First-principles data

r2SCAN+rVV10 predicts that rhombohedral CdSe (space group R3m) has a rms displacement at 298 K (Cd, c) of 0.152 Å, a rms displacement at 298 K (Cd, perpendicular to c) of 0.150 Å, a rms displacement at 298 K (Se, c) of 0.133 Å and a rms displacement at 298 K (Se, perpendicular to c) of 0.132 Å.